DFT results

Within r²SCAN, NaSbSe2 (space group R-3m) is found to have a magnetization M of 0.00 μB per atom.